Crystal & Case & Theory & Remark & Result \\
\hline
gaseous Ru(OH) & name: hydroxoruthenium & G0W0@ωB97X-D3(BJ)//ωB97X-D3(BJ) & not checked against measurements & binding energy of occupied level 7 (counted from the highest, with levels of like energy grouped) 10.3 eV; binding energy of occupied level 8 (counted from the highest, with levels of like energy grouped) 10.9 eV; binding energy of occupied level 9 (counted from the highest, with levels of like energy grouped) 11.6 eV; binding energy of occupied level 10 (counted from the highest, with levels of like energy grouped) 11.8 eV; binding energy of occupied level 11 (counted from the highest, with levels of like energy grouped) 15.0 eV; binding energy of occupied level 12 (counted from the highest, with levels of like energy grouped) 28.6 eV \\
gaseous CrOCl2 & name: dichlorooxochromium & G0W0@ωB97X-D3(BJ)//ωB97X-D3(BJ) & not checked against measurements & binding energy of occupied level 7 (counted from the highest, with levels of like energy grouped) 13.1 eV; binding energy of occupied level 8 (counted from the highest, with levels of like energy grouped) 13.5 eV; binding energy of occupied level 9 (counted from the highest, with levels of like energy grouped) 13.8 eV; binding energy of occupied level 10 (counted from the highest, with levels of like energy grouped) 14.2 eV; binding energy of occupied level 11 (counted from the highest, with levels of like energy grouped) 14.9 eV; binding energy of occupied level 12 (counted from the highest, with levels of like energy grouped) 15.1 eV \\
gaseous CoF(iPr-amd) & name: (N,N'-diisopropylacetamidinato)fluorocobalt & G0W0@ωB97X-D3(BJ)//ωB97X-D3(BJ) & not checked against measurements & binding energy of occupied level 7 (counted from the highest, with levels of like energy grouped) 11.0 eV; binding energy of occupied level 8 (counted from the highest, with levels of like energy grouped) 11.2 eV; binding energy of occupied level 9 (counted from the highest, with levels of like energy grouped) 11.2 eV; binding energy of occupied level 10 (counted from the highest, with levels of like energy grouped) 11.7 eV; binding energy of occupied level 11 (counted from the highest, with levels of like energy grouped) 12.1 eV; binding energy of occupied level 12 (counted from the highest, with levels of like energy grouped) 12.3 eV \\
gaseous HNEt2 & name: diethylamine & G0W0@ωB97X-D3(BJ)//ωB97X-D3(BJ) & - & binding energy of occupied level 7 (counted from the highest, with levels of like energy grouped) 14.2 eV; binding energy of occupied level 8 (counted from the highest, with levels of like energy grouped) 14.9 eV; binding energy of occupied level 9 (counted from the highest, with levels of like energy grouped) 15.3 eV; binding energy of occupied level 10 (counted from the highest, with levels of like energy grouped) 15.9 eV; binding energy of occupied level 11 (counted from the highest, with levels of like energy grouped) 16.6 eV \\
gaseous Sb(SH)2 & name: bis(sulfanyl)antimony & G0W0@ωB97X-D3(BJ)//ωB97X-D3(BJ) & not checked against measurements & binding energy of occupied level 7 (counted from the highest, with levels of like energy grouped) 11.7 eV; binding energy of occupied level 8 (counted from the highest, with levels of like energy grouped) 13.7 eV; binding energy of occupied level 9 (counted from the highest, with levels of like energy grouped) 14.2 eV; binding energy of occupied level 10 (counted from the highest, with levels of like energy grouped) 16.7 eV; binding energy of occupied level 11 (counted from the highest, with levels of like energy grouped) 17.4 eV; binding energy of occupied level 12 (counted from the highest, with levels of like energy grouped) 22.3 eV \\
gaseous Ir(EtCp)(C2H4)2 & name: (ethylcyclopentadienyl)bis(ethylene)iridium & G0W0@ωB97X-D3(BJ)//ωB97X-D3(BJ) & not checked against measurements & binding energy of occupied level 7 (counted from the highest, with levels of like energy grouped) 10.5 eV; binding energy of occupied level 8 (counted from the highest, with levels of like energy grouped) 10.6 eV; binding energy of occupied level 9 (counted from the highest, with levels of like energy grouped) 11.8 eV; binding energy of occupied level 10 (counted from the highest, with levels of like energy grouped) 12.5 eV; binding energy of occupied level 11 (counted from the highest, with levels of like energy grouped) 12.9 eV; binding energy of occupied level 12 (counted from the highest, with levels of like energy grouped) 13.5 eV \\
gaseous Ge(OMe)4 & name: tetramethoxygermane & G0W0@ωB97X-D3(BJ)//ωB97X-D3(BJ) & - & binding energy of occupied level 7 (counted from the highest, with levels of like energy grouped) 15.6 eV; binding energy of occupied level 8 (counted from the highest, with levels of like energy grouped) 16.4 eV; binding energy of occupied level 9 (counted from the highest, with levels of like energy grouped) 18.4 eV \\
gaseous TiF4(PH3) & name: tetrafluoro(phosphine)titanium & G0W0@ωB97X-D3(BJ)//ωB97X-D3(BJ) & not checked against measurements & binding energy of occupied level 7 (counted from the highest, with levels of like energy grouped) 16.3 eV; binding energy of occupied level 8 (counted from the highest, with levels of like energy grouped) 22.2 eV; binding energy of occupied level 9 (counted from the highest, with levels of like energy grouped) 35.9 eV \\
gaseous CH2FO & name: fluoromethoxy radical & G0W0@ωB97X-D3(BJ)//ωB97X-D3(BJ) & not checked against measurements & binding energy of occupied level 7 (counted from the highest, with levels of like energy grouped) 17.2 eV; binding energy of occupied level 8 (counted from the highest, with levels of like energy grouped) 17.7 eV; binding energy of occupied level 9 (counted from the highest, with levels of like energy grouped) 18.2 eV; binding energy of occupied level 10 (counted from the highest, with levels of like energy grouped) 18.5 eV; binding energy of occupied level 11 (counted from the highest, with levels of like energy grouped) 19.1 eV; binding energy of occupied level 12 (counted from the highest, with levels of like energy grouped) 22.4 eV \\
gaseous Ge(dmamp) & name: (1-dimethylamino-2-methyl-2-propoxo)germanium & G0W0@ωB97X-D3(BJ)//ωB97X-D3(BJ) & not checked against measurements & binding energy of occupied level 7 (counted from the highest, with levels of like energy grouped) 11.7 eV; binding energy of occupied level 8 (counted from the highest, with levels of like energy grouped) 11.9 eV; binding energy of occupied level 9 (counted from the highest, with levels of like energy grouped) 12.4 eV; binding energy of occupied level 10 (counted from the highest, with levels of like energy grouped) 12.5 eV; binding energy of occupied level 11 (counted from the highest, with levels of like energy grouped) 13.1 eV; binding energy of occupied level 12 (counted from the highest, with levels of like energy grouped) 13.7 eV \\
gaseous Ti(OiPr)2 & name: diisopropoxotitanium & G0W0@ωB97X-D3(BJ)//ωB97X-D3(BJ) & not checked against measurements & binding energy of occupied level 7 (counted from the highest, with levels of like energy grouped) 13.1 eV; binding energy of occupied level 8 (counted from the highest, with levels of like energy grouped) 13.6 eV; binding energy of occupied level 9 (counted from the highest, with levels of like energy grouped) 13.7 eV; binding energy of occupied level 10 (counted from the highest, with levels of like energy grouped) 14.6 eV; binding energy of occupied level 11 (counted from the highest, with levels of like energy grouped) 15.2 eV; binding energy of occupied level 12 (counted from the highest, with levels of like energy grouped) 15.4 eV \\
gaseous Mn(EtCp) & name: (ethylcyclopentadienyl)manganese & G0W0@ωB97X-D3(BJ)//ωB97X-D3(BJ) & not checked against measurements & binding energy of occupied level 7 (counted from the highest, with levels of like energy grouped) 12.1 eV; binding energy of occupied level 8 (counted from the highest, with levels of like energy grouped) 12.2 eV; binding energy of occupied level 9 (counted from the highest, with levels of like energy grouped) 12.2 eV; binding energy of occupied level 10 (counted from the highest, with levels of like energy grouped) 12.3 eV; binding energy of occupied level 11 (counted from the highest, with levels of like energy grouped) 12.4 eV; binding energy of occupied level 12 (counted from the highest, with levels of like energy grouped) 12.8 eV \\